Q: What does DD-PBE0 on HSE06 geometries give for the N-Zn pair (NO–ZnSn) in rutile tin dioxide [P42/mnm] (charge +2, spin 1/2, about C1 symmetry, nucleus: Sn with 6 O at 1.99 to 2.26 Å, 3.17 Å from the atom with the most spin)?
A: The local spin population from Voronoi analysis is 0.011 electrons.